The point defect Pd(Ga) in β-Ga₂O₃ (space group C2/m) (charge -1, spin 1, on the Ga site with 6 O at a mean 2.00 Å, about Cs symmetry, nucleus: O with 2 Ga at 1.79 Å and 1 Pd at 2.12 Å, 2.12 Å from the atom with the most spin) was studied in DD-PBE0 on HSE06 geometries, where its isotropic hyperfine parameter a for ¹⁷O equals -47.3 MHz, its ¹⁷O anisotropic HFCC A_aniso (A∥ = A_iso + 2A_aniso) equals -5.93 MHz, its ¹⁷O NQCC equals 6.62 MHz and its N↑ − N↓ in the atom's Voronoi cell equals 0.070 electrons.

Within PBEsol on HSE06 geometries, the In(Sn)-In(Sn) associate in rutile SnO₂ (charge 0, spin 1, about Cs symmetry, nucleus: O with 2 Sn at 2.16 to 2.18 Å and 1 In at 2.30 Å, 3.33 Å from the atom with the most spin) (remark: not a gapped ground state in this method) is found to have an isotropic hyperfine parameter a for ¹⁷O of -9.37 MHz, a ¹⁷O anisotropic HFCC A_aniso (A∥ = A_iso + 2A_aniso) of -37.0 MHz, a ¹⁷O NQCC of -4.60 MHz and a N↑ − N↓ in the atom's Voronoi cell of 0.517 electrons.